Computed values

Task: estimate the rVV10 result for a sheet of Hf2TaSe3Te3 (Cm, monoclinic) (1 layer thick).
Answer: work function Φ 4.78 eV

Task: estimate the r2SCAN result for Ti3NbFe2 (1 1 0) (P4/mmm, tetragonal) (film thickness 8.3 Å).
Answer: work function Φ 4.32 eV

Q: What does PBEsol give for Mg4PdBi (0 0 1) (C2/c, monoclinic) (film thickness 5.3 Å)?
A: The work function Φ is 3.96 eV.

Q: What does HSE06 give for Sc3RhNi2 (1 1 0) (P4/mmm, tetragonal) (film thickness 8.9 Å)?
A: The work function Φ is 3.74 eV.

Task: estimate the r2SCAN+SOC result for BaAg2 (11-20) (P6/mmm, hexagonal) (film thickness 9.6 Å).
Answer: work function Φ 2.89 eV

Q: What does r2SCAN+rVV10 give for Ti5Mn4Co (1 1 0) (P4/mmm, tetragonal) (film thickness 8.3 Å) (remark: doubtful)?
A: The work function Φ is 4.53 eV.

Task: estimate the PBEsol result for a (100) film of Sc2Al3Ge2 (about 10 Å thick (on the ordered crystal's own axes), with Mg for the outermost Al).
Answer: work function Φ 3.43 eV

Q: What does r2SCAN+SOC give for the (100) surface of Sr2Pd2Bi3 (C2/m) (5.3 Å film) (remark: doubtful)?
A: The work function Φ is 2.63 eV.

Task: estimate the HISS result for a (010) film of NiYb (about 10 Å thick, with silver in place of the outermost nickel) (remark: doubtful: this k-mesh is coarse for a metal).
Answer: work function Φ 3.25 eV

Task: estimate the MS0 result for ZrCoGe (1 0 0) (P4/nmm, tetragonal) (film thickness 7.6 Å).
Answer: work function Φ 3.83 eV

Q: What does r2SCAN give for SrPdAuAs2 (1 0 0) (P4/nmm, tetragonal) (film thickness 6.7 Å)?
A: The work function Φ is 4.31 eV.

Q: What does vdW-DF-cx give for La4Pd2Ag5 (1 0 0) (P2/m, monoclinic) (film thickness 14.8 Å)?
A: The work function Φ is 3.11 eV.

Q: What does HSE06 give for BaZnGa (0 1 0) (Pnma, orthorhombic) (film thickness 9.7 Å)?
A: The work function Φ is 2.39 eV.

Task: estimate the PBEsol result for the (001) surface of NbPtSi (Pnma) (3.7 Å film).
Answer: work function Φ 4.26 eV

Q: What does HSE06 give for a (100) film of SrPdZnSn2 (about 9 Å thick (on the ordered crystal's own axes), with Au for the outermost Pd)?
A: The work function Φ is 4.04 eV.

Q: What does HSE06 give for Nb4SnC2S (11-20) (P-6m2, hexagonal) (film thickness 8.1 Å)?
A: The work function Φ is 3.87 eV.